Calculated properties

fluorinated ZnO(10-10) (wurtzite, rearranged, with F) + 4.5 adsorbed HF per nm², A = 1.34 nm² per surface cell by r2SCAN+rVV10 (remark: a rebuilt layer, which a real surface needn't reach; from a provisional projection) → mean ICOHP of the intact back bonds to F, O before the modification (surface Zn bonded to 1 F of the added atoms) -1.68 eV, mean ICOHP of the intact back bonds to F, O after the modification (surface Zn bonded to 1 F of the added atoms) -1.46 eV
a rearranged form of fluorinated β-Ga2O3(010), with terminal F and bridging F, after adsorbing 5.8 HF per nm², 1.37 nm² cell by r2SCAN+rVV10 (remark: a rebuilt layer, which a real surface needn't reach; from a provisional projection) → mean ICOHP of the intact back bonds to F, O before the modification (surface Ga bonded to 1 F of the added atoms) -4.40 eV, mean ICOHP of the intact back bonds to F, O after the modification (surface Ga bonded to 1 F of the added atoms) -4.70 eV
fluorinated α-Al2O3(0001), with 15.3 bridging F per nm², after replacing 2.2 O per nm² by 2 F each, 1.37 nm² cell by r2SCAN+rVV10 (remark: a rebuilt layer, which a real surface needn't reach; from a provisional projection) → mean ICOHP of the intact back bonds to F, O before the modification (surface Al bonded to 1 F of the added atoms) -4.74 eV, mean ICOHP of the intact back bonds to F, O after the modification (surface Al bonded to 1 F of the added atoms) -4.95 eV